First-principles data

Compound  Case  Theory  Remark  Isotropic hyperfine parameter A_iso of ¹⁴N [MHz]  Nitrogen-14 anisotropic hyperfine parameter (A∥ − a)/2 [MHz]
w-AlN  Zn–Ca complex (Zn_Al–Ca_Al), charge 0, spin 1, about C1 symmetry, nucleus: N with 2 Al at 1.86 Å, 1 Zn at 2.04 Å and 1 Ca at 2.20 Å, 3.8 Å from the atom with the most spin  r²SCAN on HSE06 geometries  in a test radical the isotropic part was over 25% off the all-electron value  20.2  15.6